DFT results

Calculations on C15H12CrN2O2S2 (P-1) with r²SCAN+rVV10 yield an electrons per atom (filled shells, N 2p) of 3.5, a band centre from the valence band top (filled shells, N 2p) of -3.74 eV, an electrons per atom (filled shells, H 1s) of 0.7, a band centre from the valence band top (filled shells, H 1s) of -6.19 eV, an electrons per atom (filled shells, Cr 3d) of 5.2 and a band centre from the valence band top (filled shells, Cr 3d) of -1.42 eV. With r²SCAN+rVV10, we obtain for Cs2CeSc2Se6 (cesium cerium scandium selenide) (C2/m) an electron density of states mass of 34 m_e, an effective density of conduction states at 300 K of 4.9e+21 per cm³, a distance to the next conduction band of 0.16 eV, a hole mass of 1.2 m_e, a hole density of states mass of 2.4 m_e and an effective density of valence states at 300 K of 9.6e+19 per cm³. Calculations on LaMg3Ir2 (C2/m) with DFT (r2SCAN) yield a states at Fermi level with spin-orbit coupling of 0.39 per eV per atom and a cohesive energy with spin-orbit coupling of 4.06 eV/atom. Calculations on La2Ti3O9 (lanthanum titanium oxide) (P21) with DFT (r2SCAN) yield a mean Bader charge (La) of 2.24 e, a mean Bader charge (Ti) of 2.25 e and a mean Bader charge (O) of -1.25 e. Calculations on Ba3ScRu2O9 (barium scandium ruthenium oxide) (P-3m1) with hybrid DFT (HSE06) yield a computed band gap of 0.00 eV. With hybrid DFT (HSE06), we obtain for MgTiMoO6 (magnesium titanium molybdenum oxide) (P42nm) a computed least direct gap of 2.60 eV and a computed band gap with spin-orbit coupling of 2.59 eV. With DFT (r2SCAN), we obtain for SmPdSb2 (samarium palladium antimonide) (P4/nmm) a reflectance (450 nm) of 46 %, a reflectance (550 nm) of 42 %, a reflectance (633 nm) of 55 % and a reflectance (650 nm) of 58 %. Calculations on La2BiAs (lanthanum bismuth arsenide) (P63/mmc) with r²SCAN+rVV10 yield a permittivity at 633 nm (ε1) of 9.2 and a permittivity at 633 nm (ε2) of 9.0. Calculations on the Ni-Ru-Rh compound NiRuRh4 (Pmmm) with DFT (r2SCAN) yield a computed band gap of 0.00 eV. With DFT (r2SCAN), we obtain for Y2Ir3Ge (yttrium iridium germanide) (R-3m) a resistivity times mean free path along worst axis of 17.3 ×10⁻¹⁶ Ω m². Calculations on K2HgZnBr6 (potassium mercury zinc bromide) (R3) with DFT (r2SCAN) yield a r2SCAN gap without the coupling of 2.55 eV. Calculations on the Pd-Ni-Ga compound Pd2NiGa (Fm-3m) with DFT (r2SCAN) yield an absorption of a small sphere in water (400 to 700 nm) of 17 μm²/μm³ and an absorption of a small sphere in water (700 to 1350 nm) of 7.0 μm²/μm³.